Computed values

- Zn(NO3)(H2O)5⁺ (aq), octahedral, singlet, ligand bound by 1 O; ligand, in any protonation state: nitrate: B3LYP-D4/C-PCM with no outer waters d(Zn–O_ligand) 2.159 Å, shortest zinc–water bond length 2.106 Å, max. zinc–water bond length r(Zn–Ow) 2.129 Å
- [Zn(H3SiO4)2(H2O)3] in aqueous solution, trigonal bipyramidal, singlet, ligand bound by 2 O, protonated at O ×6; ligand, in any protonation state: silicate: B3LYP-D4/C-PCM with no outer waters d(Zn–O_ligand) 1.993 Å, shortest zinc–water bond length 2.087 Å, max. zinc–water bond length r(Zn–Ow) 2.191 Å